Simulation summary

PET-OMat-S (machine-learned potential) gives ordered GaP₀.₅As₀.₅ (Cm) (+3% biaxial strain in the (010) plane) an atomic volume of 23.3 Å³ per atom. revTPSS gives MgLa₂CrO₆ (R3̄) (+1.6% biaxial strain in the (0001) plane) an electronic DOS in a window of about ±0.2 eV centered on the Fermi energy of 0.515 states/eV per atom, a spin polarisation near the Fermi level of 100 %, a maximum local spin moment of 1.936 μB, an E_strain of 5.694 meV/atom and an average in-plane stress (σ_xx + σ_yy)/2 (tensile > 0) of 5.008 GPa. revTPSS gives Pd₃InSn₂ (P6₃/mmc) (remark: doubtful: it includes the strain energy of another functional's geometry) an E_f of -0.49 eV atom⁻¹. DFT (PBEsol) predicts that ScCsSe₂O₈ (P3̄m1) has an atomic volume of 18.8 Å³ per atom. r2SCAN meta-GGA gives CdZn₆S₇ (R3m) an a of 3.849 angstrom, a unit-cell parameter c of 66.51 angstrom, a ρ of 4.257 g/cm3 and a mean distance to the closest neighbouring atom of 2.341 angstrom. BEEF-vdW gives silicon ditelluride (P6₃/mmc) an E − E_1T of 219.8 meV/atom. MACE-MPA-0 (machine-learned potential) gives BaPtTeO₆ (P312) (remark: without LO-TO splitting) a top zone-centre optical mode of 602 1/cm. r2SCAN meta-GGA predicts that L12 NbRu3 (Pm-3m) has a bulk modulus K of 285 GPa. HSE06 hybrid DFT predicts that Ti₂NbTe₄ (C2/m) has a computed band gap E_g of 0.00 eV. mTASK gives Pb₃ZnSe₃Te (Pmm2) a computed lowest direct bandgap of 1.733 eV. HSE12s gives Cd2Zn4S3Se3 (P3m1) a computed lowest direct bandgap of 1.849 eV. r2SCAN+rVV10 predicts that Cs₂NaYbI₆ (Fm3̄m) (remark: 4f levels left out) has a computed lowest direct bandgap of 3.758 eV.